crystal  space group  case  functional  remark  result
gas-phase dissociative ionization e⁻ + W(O)Me → WO⁺ + CH3 + 2 e⁻  -  -  B2GP-PLYP-D3(BJ)//ωB97X-D3(BJ)  not checked against measurements  thermochemical threshold energy at 0 K 10.51 eV
iridium monosilicide (IrSi)  Pnma, no. 62  randomly distributed Si vacancies, c = 6.0/100 per lattice site, or 12% relative to Si sites only  LDA on PBEsol geometries  a cell changed shape, which a film might not allow  density of states at the Fermi level 0.30 states/(eV atom)
gaseous SnH2F2  -  name: difluorodihydridotin  ωB97X-D3(BJ)  -  zero-point energy 0.488 eV; lowest harmonic wavenumber 179 cm-1; highest harmonic wavenumber 2058 cm-1
adsorbed RuO$_4$ on 4H-SiC(0001):H with every surface Si site bearing one H  -  molecular adsorption, coverage 1.02 nm⁻²  r2SCAN+rVV10  not checked against measurements; at best metastable, as a reacted form is lower in r2SCAN+rVV10  adsorption energy (negative if bound) -0.28 eV
a-MoO$_3$ surface (4.1 OH nm⁻²) representing the native oxide of molybdenum  -  reaction C3H9Si* + H2 → C3H10Si + H* at a full inhibitor layer of (dimethylamino)trimethylsilane (bound by SiMe3(NMe2) + H* → SiC3H9* + C2H7N; 2.7 per nm²), surface cell area 1.46 nm², p = 10 Pa  transition-state theory on optB88-vdW//r2SCAN+rVV10  r2SCAN+rVV10 missed its lab check on layers' densities and losses; one patch of a glass that a learned potential made; with estimated vibrations  log10 of the rate constant of the reaction from the adsorbed state in s⁻¹ (250 °C) -11.6
Mn interstitial in a-SiO$_2$  -  charge state q = +3, electron chemical potential at midgap, average over the cells' most stable sites  r2SCAN+rVV10 on r2SCAN geometries  not checked against measurements; a learned potential made the glass  solution energy (against bulk Mn) 6.38 eV; solution energy (against a free Mn atom) 2.92 eV
the aqueous conversion of [Si(C2H3O2)(OH)4]⁻ (trigonal bipyramidal, singlet, ligand bound by 1 carboxyl O) to [SiO(C2H3O2)(OH)2]⁻ (tetrahedral, singlet, ligand bound by 1 carboxyl O)  -  balanced by liquid water; ligand, in any protonation state: acetate  ωB97M-V/SMD//B3LYP-D4 with no outer waters  not checked against measurements  standard Gibbs energy change at 25 °C 12.7 kJ/mol
one Mo adatom on Mo(110) with substitutional Au at x = 0.25 in the first atomic layer  -  -  r2SCAN+rVV10  the adatom is metastable, as it's lower once it enters or rearranges the surface; the added element's arrangement is assumed  energy change on exchange with a surface atom -1.578 eV
Ir-for-Zr substitution in amorphous Ru$_{50}$Zr$_{50}$  -  average over sites  r2SCAN meta-GGA  a learned potential made the glass  Bader charge of Ir -1.16 e; Bader volume of Ir 21.4 Å³; magnetic moment of Ir 0.0 μB; distance from Ir to its nearest atom 2.69 Å
amorphous In-Ga-Zn-O (In:Ga:Zn = 3:1:2)  -  O atom (bonded to 2 In and 1 Ga at 1.81 to 2.23 Å), quenched structure 6, no defects  LAK on r2SCAN geometries  such values missed their lab check; a learned potential made the glass  quadrupole coupling C_Q of ¹⁷O 4.79 MHz
low-density amorphous InGaZnO$_4$ (4.75 g/cm³)  -  Ga atom (bonded to 4 O at 1.80 to 1.91 Å), quenched structure 6, no defects  r2SCAN with semicore states  such values missed their lab check; a learned potential made the glass  quadrupole coupling C_Q of ⁷¹Ga -27.6 MHz
Ir(111) surface with a 1/4 ML (2×2) oxygen overlayer in fcc hollow sites  -  surface O atom (bonded to Ir, and to Ta of the adsorbate; 0.7 Å above the adsorbate-free surface's top heavy atom) beside intact adsorbed TaCl5, coverage = 0.98/nm2  RPBE ΔSCF on r2SCAN+rVV10 geometries  its lab check passed, but had no case like this; at best metastable, as a reacted form is lower; a bond of the surface opens  core-level O 1s binding energy (from the Fermi level, calibrated to one measured line) 529.82 eV
alpha-Al2O3  R-3c  interstitial N, charge 0, spin 1/2, about C1 symmetry, nucleus: Al with 5 O at 1.83 to 2.08 Å and 1 N at 1.92 Å, 1.92 Å from the atom with the most spin  HSE06 hybrid DFT  the isotropic part lacks core polarization  principal ²⁷Al hyperfine value (smallest in size) -15.8 MHz; principal ²⁷Al hyperfine value (middle in size) -17.9 MHz; principal ²⁷Al hyperfine value (largest in size) -18.0 MHz
Bi on N's site in free-standing monolayer h-BN  -  -  dielectric-dependent range-separated hybrid r2SCAN  such values missed their lab check  transition level above valence band (+1/0) 1.56 eV; transition level relative to the vacuum level (+1/0) -6.28 eV; transition level above valence band (0/-1) 6.69 eV; transition level relative to the vacuum level (0/-1) -1.16 eV
amorphous Ga-Zn-O with Ga:Zn = 1:2  -  Zn atom (bonded to 4 O; 2.70 Å from the defect) at an O vacancy (charge 0; the missing O was bonded to 2 Ga and 1 Zn; nearest metals Ga at 1.5 Å, Ga at 1.6 Å, Zn at 2.0 Å, Zn at 2.7 Å and Zn at 3.6 Å)  r2SCAN meta-GGA  such values missed their lab check; a learned potential made the glass  quadrupole coupling C_Q of ⁶⁷Zn 21.3 MHz; field-gradient asymmetry η 0.23
gaseous formaldehyde (HCHO)  -  O atom (bonded to C), isolated molecule  r2SCAN on r2SCAN+rVV10 geometries  -  Bader charge of O (ground state) -1.11 e; Bader charge of O (with the core hole, counting its charge) -0.57 e